Computed values

β-Ga₂O₃(010) surface without terminating groups, etch step *GaF + HF(g) → *GaF-F + H (on 1 O), where F is shared with Ga (HF splitting its H-F bond; once the site has reacted with 1 HF), lateral cell size: 1.37 nm² / HSE06-D3(BJ)//r²SCAN+rVV10 (remark: a surface atom is also pulled from its site; the surface is metastable, as it has a lower form) / calculated HOMO–LUMO gap of the thin slab with the reaction products adsorbed, including surface states 3.01 eV
AlN(10-10), with one NH2 on each top Al and one H on each top N, etch step *Al + *NH2 + HCl(g) + H2O(g) → *Al-Cl + H2O(g) + NH3(g) (HCl turning NH2 into NH3, with H2O as the proton's relay), 0.93 nm² cell / HSE06-D3(BJ)//r²SCAN+rVV10 / calculated pre-reaction bandgap of the thin slab with surface states 4.91 eV / E_HOMO (slab, before reaction, vs. vacuum) -5.93 eV / lowest unoccupied level of the slab relative to the vacuum level before reaction -1.01 eV / calculated post-step slab gap (thin slab, incl. surface states, free of gaseous products) 4.84 eV / vacuum-aligned highest occupied level of the product slab, free of gaseous products -6.33 eV / position of the slab's lowest empty electronic level after the step and loss of any gaseous product (vacuum level set to zero) -1.48 eV